Calculated properties

When a Ga atom (bonded to 4 O; 3.10 Å from the defect) at interstitial H (charge +1; as a hydroxyl; nearest metals In at 2.6 Å, In at 2.7 Å, Ga at 3.0 Å, Ga at 3.1 Å and Zn at 3.1 Å) in underdense amorphous InGaZnO4 of density 5.24 g/cm³ is calculated with HSE06 on r2SCAN geometries (remark: such values missed their lab check; a learned potential made the glass; the sign means little, as η is near 1), the ⁷¹Ga QCC (C_Q) is 24.2 MHz. When a Ga atom (bonded to 4 O; 2.75 Å from the defect) at interstitial H (charge -1; as a hydroxyl; nearest metals Ga at 2.4 Å, Zn at 2.5 Å, Zn at 2.5 Å, In at 2.6 Å and Ga at 2.8 Å) in a-InGaZnO (In:Ga:Zn = 1:2:1) is calculated with HSE06 on r2SCAN geometries (remark: such values missed their lab check; a learned potential made the glass; metals trap two of the electrons, and in HSE06 such forms are almost never as stable as charge +1), the ⁷¹Ga QCC (C_Q) is 27.5 MHz. We ran LAK on r2SCAN geometries on a Ga atom (bonded to 4 O; 3.05 Å from the defect) at interstitial H (charge -1; as H on metal; nearest metals Ga at 1.7 Å, In at 1.9 Å, Zn at 2.2 Å, Ga at 3.0 Å and In at 3.4 Å) in amorphous In-Ga-Zn oxide (In:Ga:Zn = 3:1:2) (remark: such values missed their lab check; a learned potential made the glass; the structure isn't a minimum in HSE06; usually not the lowest form at this charge) and found that its ⁷¹Ga QCC (C_Q) is 17.8 MHz. When a Ga atom (bonded to 4 O; 3.67 Å from the defect) at an O vacancy (charge 0; the missing O was bonded to 3 Ga; nearest metals Ga at 1.5 Å, Ga at 1.6 Å, Ga at 2.2 Å, Ga at 3.4 Å and Ga at 3.7 Å) in non-crystalline Ga-Zn oxide of metal composition Ga:Zn = 5:1 is calculated with LAK on r2SCAN geometries (remark: such values missed their lab check; a learned potential made the glass), the ⁷¹Ga QCC (C_Q) is -17.5 MHz. When a Ga atom (bonded to 5 O; 2.54 Å from the defect) at interstitial H (charge -1; as a hydroxyl; nearest metals Ga at 2.0 Å, Ga at 2.5 Å, Ga at 2.5 Å, Ga at 3.1 Å and Ga at 3.7 Å) in Ga2O3 (amorphous) is calculated with HSE06 on r2SCAN geometries (remark: such values missed their lab check; a learned potential made the glass; metals trap two of the electrons, and in HSE06 such forms are almost never as stable as charge +1), the ⁷¹Ga QCC (C_Q) is 20.0 MHz. We ran LAK on r2SCAN geometries on a Ga atom (bonded to 4 O; to 5 O without the defect; 2.45 Å from the defect) at an O vacancy holding one H (charge +1; as H on metal; the missing O was bonded to 2 Ga and 2 Zn; nearest metals Zn at 1.8 Å, Zn at 2.0 Å, Ga at 2.5 Å, Zn at 3.0 Å and Ga at 3.0 Å) in non-crystalline Ga-Zn oxide of metal composition Ga:Zn = 1:1 (remark: such values missed their lab check; a learned potential made the glass) and found that its ⁷¹Ga QCC (C_Q) is -16.8 MHz. When a Ga atom (bonded to 5 O; to 4 O without the defect; 3.06 Å from the defect) at an O vacancy holding two H (charge +2; as one H on metal and a hydroxyl; the missing O was bonded to 3 In and 1 Zn; nearest metals In at 2.0 Å, Zn at 2.1 Å, In at 2.3 Å, In at 2.7 Å and Ga at 3.1 Å) in a-InGaZnO (In:Ga:Zn = 4:2:3) is calculated with r2SCAN (remark: such values missed their lab check; a learned potential made the glass), the ⁷¹Ga QCC (C_Q) is 18.0 MHz and the EFG tensor asymmetry is 0.67. We ran HSE06 on r2SCAN geometries on a Ga atom (bonded to 6 O; to 5 O without the defect; 3.71 Å from the defect) at an O vacancy (charge +2; the missing O was bonded to 1 In and 2 Ga; nearest metals Ga at 2.1 Å, Ga at 2.3 Å, Ga at 2.5 Å, In at 2.9 Å and Ga at 2.9 Å) in amorphous In-Ga-Zn oxide (In:Ga:Zn = 1:4:1) (remark: such values missed their lab check; a learned potential made the glass) and found that its ⁷¹Ga QCC (C_Q) is -20.8 MHz.